First-principles data

At the LAK on r2SCAN geometries level, a Ga atom (bonded to 5 O; 3.72 Å from the defect) at interstitial H (charge -1; as H on metal; nearest metals Zn at 1.7 Å, In at 1.9 Å, Zn at 2.6 Å, Ga at 2.8 Å and Ga at 3.0 Å) in a-InGaZnO₄ (cooling rate 270 K/ps) (remark: such values missed their lab check; a learned potential made the glass; usually not the lowest form at this charge) shows a gallium-71 quadrupolar coupling C_Q of -10.1 MHz. At the r2SCAN with semicore states level, a Ga atom (bonded to 4 O at 1.81 to 1.86 Å) (the higher in coupling of 2 such) in amorphous In-Ga-O with In:Ga = 1:1 (pristine, quenched model 2) (remark: such values missed their lab check; a learned potential made the glass) shows a gallium-71 quadrupolar coupling C_Q of 11.8 MHz. According to r2SCAN, a Ga atom (bonded to 4 O; to 5 O without the defect; 2.34 Å from the defect) at an O vacancy holding one H (charge +1; as H on metal; the missing O was bonded to 1 In and 3 Ga; nearest metals Ga at 1.6 Å, Ga at 2.3 Å, In at 2.4 Å, Ga at 2.5 Å and Ga at 3.1 Å) in amorphous In-Ga-Zn oxide (In:Ga:Zn = 1:3:2) (remark: such values missed their lab check; a learned potential made the glass) has a gallium-71 quadrupolar coupling C_Q of -13.6 MHz and a quadrupolar asymmetry of 0.89. At the r2SCAN level, a Ga atom (bonded to 4 O and 1 H; to 5 O without the defect; 1.77 Å from the defect) at an O vacancy holding one H (charge +1; as H on metal; the missing O was bonded to 3 Ga; nearest metals Ga at 1.8 Å, Ga at 1.9 Å, Ga at 2.4 Å, Ga at 3.3 Å and Ga at 3.6 Å) in amorphous Ga₂O₃ (a-Ga₂O₃) (remark: such values missed their lab check; a learned potential made the glass) shows a gallium-71 quadrupolar coupling C_Q of 9.7 MHz and a quadrupolar asymmetry of 0.48. At the HSE06 on r2SCAN geometries level, a Ga atom (bonded to 4 O; to 5 O without the defect; 2.59 Å from the defect) at interstitial H (charge -1; as a hydroxyl; nearest metals Zn at 2.3 Å, Zn at 2.4 Å, Ga at 2.6 Å, Ga at 2.6 Å and Ga at 2.9 Å) in amorphous Ga-Zn oxide (Ga:Zn = 1:2) (remark: such values missed their lab check; a learned potential made the glass; metals trap two of the electrons, and in HSE06 such forms are almost never as stable as charge +1) shows a gallium-71 quadrupolar coupling C_Q of -13.2 MHz. At the r2SCAN level, a Ga atom (bonded to 5 O; 2.54 Å from the defect) at interstitial H (charge +1; as a hydroxyl; nearest metals Ga at 2.5 Å, Ga at 2.5 Å, Zn at 2.6 Å, Zn at 2.9 Å and Ga at 3.1 Å) in amorphous Ga-Zn-O with Ga:Zn = 5:1 (remark: such values missed their lab check; a learned potential made the glass) shows a gallium-71 quadrupolar coupling C_Q of 9.7 MHz and a quadrupolar asymmetry of 0.46. According to r2SCAN, a Ga atom (bonded to 6 O at 1.92 to 2.07 Å) in amorphous indium gallium zinc oxide with an atomic ratio of In:Ga:Zn = 1:4:1 (pristine, quenched model 1) (remark: such values missed their lab check; a learned potential made the glass) has a gallium-71 quadrupolar coupling C_Q of -9.4 MHz and a quadrupolar asymmetry of 0.73. At the r2SCAN with semicore states level, a Ga atom (bonded to 4 O at 1.79 to 1.98 Å) in amorphous indium gallium zinc oxide with an atomic ratio of In:Ga:Zn = 2:3:1 (pristine, quenched model 1) (remark: such values missed their lab check; a learned potential made the glass) shows a gallium-71 quadrupolar coupling C_Q of -34.2 MHz. According to LAK on r2SCAN geometries, a Ga atom (bonded to 5 O at 1.85 to 2.01 Å) in amorphous indium gallium zinc oxide with an atomic ratio of In:Ga:Zn = 1:1:2 (pristine, quenched model 1) (remark: such values missed their lab check; a learned potential made the glass) has a gallium-71 quadrupolar coupling C_Q of -12.0 MHz. At the r2SCAN level, a Ga atom (bonded to 4 O at 1.82 to 1.97 Å) in amorphous indium gallium zinc oxide with an atomic ratio of In:Ga:Zn = 2:1:1 (pristine, quenched model 7) (remark: such values missed their lab check; a learned potential made the glass; the sign means little, as η is near 1) shows a gallium-71 quadrupolar coupling C_Q of -20.9 MHz and a quadrupolar asymmetry of 0.99. At the LAK on r2SCAN geometries level, a Ga atom (bonded to 4 O at 1.82 to 1.88 Å) in amorphous indium gallium zinc oxide with an atomic ratio of In:Ga:Zn = 2:2:1 (pristine, quenched model 2) (remark: such values missed their lab check; a learned potential made the glass) shows a gallium-71 quadrupolar coupling C_Q of -13.7 MHz. At the LAK on r2SCAN geometries level, a Ga atom (bonded to 5 O; to 6 O without the defect; 2.28 Å from the defect) at an O vacancy holding one H (charge +1; as H on metal; the missing O was bonded to 3 Ga; nearest metals Ga at 1.8 Å, Ga at 2.2 Å, Ga at 2.3 Å, Ga at 2.8 Å and Ga at 3.4 Å) in amorphous In-Ga-O with In:Ga = 1:5 (remark: such values missed their lab check; a learned potential made the glass) shows a gallium-71 quadrupolar coupling C_Q of -20.8 MHz. At the HSE06 on r2SCAN geometries level, a Ga atom (bonded to 4 O; 3.77 Å from the defect) at interstitial H (charge +1; as a hydroxyl; nearest metals Zn at 2.5 Å, Zn at 2.5 Å, In at 2.6 Å, Zn at 2.7 Å and In at 2.7 Å) in amorphous indium gallium zinc oxide with an atomic ratio of In:Ga:Zn = 1:1:4 (remark: such values missed their lab check; a learned potential made the glass; includes a lasting rearrangement of the glass) shows a gallium-71 quadrupolar coupling C_Q of 16.5 MHz. According to HSE06 on r2SCAN geometries, a Ga atom (bonded to 4 O; 3.23 Å from the defect) at interstitial H (charge +1; as a hydroxyl; nearest metals In at 2.5 Å, In at 2.7 Å, In at 2.7 Å, In at 2.9 Å and In at 3.0 Å) in amorphous In-Ga-O with In:Ga = 3:1 (remark: such values missed their lab check; a learned potential made the glass; includes a lasting rearrangement of the glass) has a gallium-71 quadrupolar coupling C_Q of 19.7 MHz. According to LAK on r2SCAN geometries, a Ga atom (neighbours O at 1.82, 1.88 and 1.94 Å; H at 1.58 Å; nearest metal Zn at 2.88 Å; 1.58 Å from the defect) at interstitial H (charge -1; as H on metal; nearest metals Ga at 1.6 Å, Ga at 1.9 Å, Ga at 2.6 Å, Zn at 2.7 Å and Zn at 3.2 Å) in amorphous Ga-Zn-O with Ga:Zn = 2:1 (remark: such values missed their lab check; a learned potential made the glass; usually not the lowest form at this charge; the sign means little, as η is near 1) has a gallium-71 quadrupolar coupling C_Q of 27.0 MHz and a quadrupolar asymmetry of 0.93. According to HSE06 on r2SCAN geometries, a Ga atom (bonded to 4 O at 1.79 to 1.90 Å) (the lower in coupling of 2 such) in amorphous indium gallium zinc oxide with an atomic ratio of In:Ga:Zn = 1:2:1 (pristine, quenched model 1) (remark: such values missed their lab check; a learned potential made the glass; the sign means little, as η is near 1) has a gallium-71 quadrupolar coupling C_Q of 18.3 MHz. According to HSE06 on r2SCAN geometries, a Ga atom (bonded to 4 O; 3.26 Å from the defect) at an O vacancy holding two H (charge 0; as two H on metals; the missing O was bonded to 2 In and 1 Zn; nearest metals In at 2.0 Å, Zn at 2.3 Å, In at 2.4 Å, Ga at 2.8 Å and Ga at 3.4 Å) in amorphous indium gallium zinc oxide with an atomic ratio of In:Ga:Zn = 3:2:1 (remark: such values missed their lab check; a learned potential made the glass) has a gallium-71 quadrupolar coupling C_Q of -14.3 MHz. At the HSE06 on r2SCAN geometries level, a Ga atom (bonded to 5 O at 1.87 to 2.07 Å) in amorphous In-Ga-O with In:Ga = 1:2 (pristine, quenched model 1) (remark: such values missed their lab check; a learned potential made the glass) shows a gallium-71 quadrupolar coupling C_Q of 18.3 MHz. At the LAK on r2SCAN geometries level, a Ga atom (bonded to 5 O; 3.05 Å from the defect) at interstitial H (charge -1; as a hydroxyl; nearest metals In at 2.4 Å, In at 2.6 Å, In at 2.7 Å, In at 2.8 Å and Ga at 3.1 Å) in amorphous In-Ga-O with In:Ga = 2:1 (remark: such values missed their lab check; a learned potential made the glass; metals trap two of the electrons, and in HSE06 such forms are almost never as stable as charge +1) shows a gallium-71 quadrupolar coupling C_Q of 15.5 MHz. According to HSE06 on r2SCAN geometries, a Ga atom (neighbours O at 1.85, 1.89 and 1.94 Å; H at 1.54 Å; nearest metal Ga at 2.99 Å; 1.54 Å from the defect) at an O vacancy holding one H (charge +1; as H on metal; the missing O was bonded to 1 In and 2 Ga; nearest metals Ga at 2.1 Å, Ga at 2.4 Å, In at 2.7 Å, Zn at 3.2 Å and Zn at 3.2 Å) in amorphous indium gallium zinc oxide with an atomic ratio of In:Ga:Zn = 2:1:2 (remark: such values missed their lab check; a learned potential made the glass; the sign means little, as η is near 1) has a gallium-71 quadrupolar coupling C_Q of -26.6 MHz and a quadrupolar asymmetry of 0.93. At the HSE06 on r2SCAN geometries level, a Ga atom (with a share of the trapped electrons; neighbours O at 1.88, 1.90 and 1.98 Å; nearest metal Zn at 2.33 Å; 4.4 Å from the defect) at interstitial H (charge -1; as a hydroxyl; nearest metals Zn at 2.3 Å, Ga at 2.3 Å, Ga at 2.5 Å, Ga at 3.2 Å and Zn at 3.3 Å) in amorphous Ga-Zn-O with Ga:Zn = 1:1 (remark: such values missed their lab check; a learned potential made the glass; it may ionize in a larger cell; metals trap two of the electrons, and in HSE06 such forms are almost never as stable as charge +1; includes a lasting rearrangement of the glass) shows a gallium-71 quadrupolar coupling C_Q of -22.8 MHz and a quadrupolar asymmetry of 0.18. According to r2SCAN, a Ga atom (bonded to 4 O; 3.70 Å from the defect) at interstitial H (charge +1; as a hydroxyl; nearest metals Zn at 2.3 Å, Zn at 2.4 Å, Ga at 2.5 Å, In at 2.9 Å and In at 2.9 Å) in amorphous indium gallium zinc oxide with an atomic ratio of In:Ga:Zn = 2:1:3 (remark: such values missed their lab check; a learned potential made the glass) has a gallium-71 quadrupolar coupling C_Q of 20.2 MHz and a quadrupolar asymmetry of 0.43. According to r2SCAN, a Ga atom (bonded to 4 O; 3.77 Å from the defect) at interstitial H (charge +1; as a hydroxyl; nearest metals Zn at 2.3 Å, Zn at 2.3 Å, In at 2.6 Å, In at 2.9 Å and In at 3.0 Å) in amorphous indium gallium zinc oxide with an atomic ratio of In:Ga:Zn = 3:1:2 (remark: such values missed their lab check; a learned potential made the glass; the sign means little, as η is near 1) has a gallium-71 quadrupolar coupling C_Q of 14.0 MHz and a quadrupolar asymmetry of 0.92. According to HSE06 on r2SCAN geometries, a Ga atom (neighbours O at 1.86, 1.87 and 1.88 Å; H at 1.56 Å; nearest metal In at 3.07 Å; 1.56 Å from the defect) at an O vacancy holding two H (charge 0; as two H on metals; the missing O was bonded to 2 In and 2 Ga; nearest metals Ga at 1.7 Å, Ga at 2.2 Å, In at 2.4 Å, In at 2.4 Å and Zn at 3.6 Å) in amorphous indium gallium zinc oxide with an atomic ratio of In:Ga:Zn = 4:2:3 (remark: such values missed their lab check; a learned potential made the glass; the sign means little, as η is near 1) has a gallium-71 quadrupolar coupling C_Q of -19.5 MHz and a quadrupolar asymmetry of 0.97.